Computed values

Calculations on Ca<sub>2</sub>LaTaO<sub>6</sub> (R-3) (+1.6% biaxial strain in (0001), no Poisson relaxation) with HSE06+BSE (remark: doubtful) yield a binding energy of the lowest Q = 0 exciton of 0.785 eV, an E<sub>opt</sub> (first bright exciton) of 4.548 eV and a real part of the complex refractive index at 589 nm with excitonic effects of 2.152.

Calculations on NaLiSO4 (I-4) with HSE06+BSE yield a binding energy of the lowest Q = 0 exciton of 1.923 eV and a real part of the complex refractive index at 589 nm with excitonic effects of 1.531. Experimentally, NaLiSO4 (trigonal 3m, P31c) has a refractive index of 1.49 (in the basal plane).

With HSE06+BSE, we obtain for TiGeO<sub>4</sub> (I-4m2) (-3% biaxial strain in (001), no Poisson relaxation) a binding energy of the lowest Q = 0 exciton of 0.439 eV, an E<sub>opt</sub> (first bright exciton) of 4.080 eV and a real part of the complex refractive index at 589 nm with excitonic effects of 2.282.

With HSE06+BSE, we obtain for strontium aluminum niobate (Sr<sub>2</sub>AlNbO<sub>6</sub>) (I4/m) a binding energy of the lowest Q = 0 exciton of 0.745 eV and a real part of the complex refractive index at 589 nm with excitonic effects of 2.193.

With HSE06+BSE, we obtain for sodium metaborate (NaBO<sub>2</sub>) (Cmc2<sub>1</sub>) a binding energy of the lowest Q = 0 exciton of 1.364 eV, an E<sub>opt</sub> (first bright exciton) of 4.547 eV and a real part of the complex refractive index at 589 nm with excitonic effects of 1.581. In the lab, NaBO2 (R-3c) shows a refractive index of 1.57 (at 589 nm, middle principal value).

With HSE06+BSE, we obtain for RbCaH2F (P4/mmm) a binding energy of the lowest Q = 0 exciton of 0.876 eV, an E<sub>opt</sub> (first bright exciton) of 3.378 eV and a real part of the complex refractive index at 589 nm with excitonic effects of 1.833.

With HSE06+BSE, we obtain for magnesium cyanamide (MgCN<sub>2</sub>) (Pnma) a binding energy of the lowest Q = 0 exciton of 1.282 eV, an E<sub>opt</sub> (first bright exciton) of 4.919 eV and a real part of the complex refractive index at 589 nm with excitonic effects of 1.952.

Calculations on beryllium oxide (BeO) (F-43m) (at 2 gigapascals) with HSE06+BSE yield a binding energy of the lowest Q = 0 exciton of 0.634 eV, an E<sub>opt</sub> (first bright exciton) of 8.941 eV and a real part of the complex refractive index at 589 nm with excitonic effects of 1.820. Experiment gives BeO (hexagonal, P63mc) at ambient pressure a refractive index of 1.72 (at 589 nm). Experiment gives BeO (wurtzite, P63mc) at ambient pressure an exciton binding energy of 175 meV, or 0.175 eV.

With HSE06+BSE, we obtain for B-tantalum pentoxide (C2/c) (-1% equibiaxial strain in (001)) (remark: doubtful: the reference from which the result counts may be unsound) a binding energy of the lowest Q = 0 exciton of 0.564 eV.

With HSE06+BSE, we obtain for BaZrAs<sub>2</sub>O<sub>8</sub> (P-3) a binding energy of the lowest Q = 0 exciton of 1.086 eV, an E<sub>opt</sub> (first bright exciton) of 4.876 eV and a real part of the complex refractive index at 589 nm with excitonic effects of 1.890.

Calculations on Li7TaO6 (R3) (+1.2% uniaxial strain along [0001]) with G0W0+BSE yield a binding energy of the lowest Q = 0 exciton of 1.924 eV, an E<sub>opt</sub> (first bright exciton) of 5.298 eV and a real part of the complex refractive index at 589 nm with excitonic effects of 1.900.

With HSE06+BSE, we obtain for LuO<sub>2</sub> (C2/m) (remark: doubtful) a binding energy of the lowest Q = 0 exciton of 1.985 eV, an E<sub>opt</sub> (first bright exciton) of 3.957 eV and a real part of the complex refractive index at 589 nm with excitonic effects of 1.997.